At the PBEsol level, neutral manganese on the hafnium site (Mn_Hf) in HfTiMn4 in F-43m (24-atom cell) (remark: doubtful: two programs disagree under PBEsol) shows a DOS within ~0.4 eV of EF of 1.314 states/eV per atom, a total spin magnetic moment of the cell of 7.91 μ_B and a largest on-site spin moment of 2.740 μ_B.